Computed values

1. reaction Al(N(CH3)2)(acac)* → Al(N(CH3)2)* + acac* on Al-terminated NiAl(100), acac: acetylacetonate: harmonic transition-state theory on r2SCAN+rVV10//rev-vdW-DF2 (remark: the same calculation in rev-vdW-DF2 missed its lab check on barriers) log10 k_f(200 °C) in s⁻¹ 1.0, log10 k_f(300 °C) in s⁻¹ 3.3, log10 k_f(400 °C) in s⁻¹ 4.9, log10 of the reverse rate coefficient in s⁻¹ per surface site at 300 °C, for unit coverages of the reacting species 5.8
2. Te-doped GaAlAs2 (P-4m2, 1.4×10²¹ cm⁻³, 6.25% of As sites substituted), ordered alloy supercell, periodic charge-neutral doping, pristine r2SCAN lattice constants, SOC not included: HSE06 on r2SCAN geometries (remark: not checked against measurements; the sampled k-points may miss some valleys) Fermi level relative to the conduction band minimum of the undoped host at the same electron concentration with a jellium background 0.505 eV
3. hexagonal WC (No. 187), migration of the Br interstitial, Br on the C site with that C atom displaced, fastest direction, in the (001) plane, 1 bar Br2, dilute limit, no compound formation: PBEsol + harmonic transition-state theory on rescaled r2SCAN geometries and vibrations (remark: not checked against measurements; the small cell strains the interstitial, raising its energy; the small cell strains the saddle, raising its energy; one saddle of the network is mostly a move of host atoms, with an assumed prefactor; a lower path may have been missed) log10 permeability in atoms/(m·s) at 100 °C -203.1, log10 permeability in atoms/(m·s) at 400 °C -105.0, log10 permeability in atoms/(m·s) at 800 °C -59.4
4. tetragonal Ru2Al3 (No. 139), S_i, S2 partial pressure of 1 bar, provided no compound precipitates: r2SCAN+rVV10 on rescaled r2SCAN geometries (remark: not checked against measurements) log₁₀ c_eq (dissolved S atoms per host atom, T = 100 °C) -26.6, log₁₀ c_eq (dissolved S atoms per host atom, T = 400 °C) -17.3, log₁₀ c_eq (dissolved S atoms per host atom, T = 800 °C) -12.9
5. diamond cubic Si, Te_Si-Bi_Si pair, spin state with total moment 0 μB for defect charge +1 and 1 μB for defect charge 0: HISS (remark: it has rearranged away from the named sites; depends on the cell's size; such values missed their lab check) vertical electron photoionization energy of the defect in charge state 0 0.11 eV, vertical luminescence energy for valence-band hole capture, initial defect charge 0 1.31 eV, vertical hole photoionization energy of the defect in charge state +1 1.37 eV
6. non-crystalline In-Ga oxide of metal composition In:Ga = 1:1, O atom (bonded to 2 In and 2 Ga at 1.87 to 2.47 Å), defect-free, melt-quenched sample 8: DFT-r2SCAN (remark: such values missed their lab check; a learned potential made the glass) ¹⁷O quadrupole coupling constant (C_Q) -3.43 MHz, asymmetry parameter η of the electric field gradient tensor 0.71
7. HF-mediated oxidation of the Si-H linkage of cluster SiH(GeH3)2-H (SiGe model) by H2O2 in H2O, microsolvated by 3 additional waters, 1 M etchant with its components preassociated, oxidation via a stepwise route: B3LYP-D4/C-PCM (remark: this method missed its lab check) Gibbs free energy increase at 25 °C between the two points that define the ωB97M-V barrier 133.1 kJ mol⁻¹
8. free-standing ZrO2 slab (parent phase: polar orthorhombic Pca21, orientation: (010), cation layers: 6), polar axis c, 2×1 cell, bare, 2 La for Zr and 1 O vacancy per 54 Å² cell, dopants in the middle layers: r2SCAN+rVV10 (remark: not checked against measurements; the doped film is only metastable; the k-mesh can miss a band edge) ionization potential (IP) at the face with the higher vacuum level 8.00 eV, depth of the valence band maximum below the lower of the two surface vacuum levels 7.35 eV, E_EA on the high-vacuum-level side of the film 4.76 eV, electron affinity relative to the lower of the film's two vacuum levels 4.12 eV, calculated E_g (counting any surface states) 3.24 eV